Computed values

Crystal, Symmetry, Method, Indium 5s occupation number per atom, EF-referenced center of mass of the occupied In 5s partial DOS [eV], Indium 5p occupation number per atom, EF-referenced center of mass of the occupied In 5p partial DOS [eV]
Pu2Rh2In, P4/mbm, DFT-r2SCAN, 1.0, -5.76, 1.7, -2.39